Computed values

LAK gives an interstitial O atom in a stack of amorphous SiO2 between two W(110) electrodes, with 1.8 excess O atoms per nm² (3.6 Å into the electrode, measured from interface 1, 8.8×10¹³/cm²) (remark: one site in one model; not checked against measurements) a formation energy with EF at the electrode Fermi level, relative to O2 molecules of 0.70 eV.